DFT results

r2SCAN with HSE06 band edges predicts that the BP(001)/HfC interface (remark: this method failed a lab check: a barrier's change between two contacts on one III–V crystal; this method failed a lab check: a barrier's change between two nitrides or other such compounds on Si or Ge) has an n-type barrier height of 0.79 eV and a p-type barrier height of 1.16 eV.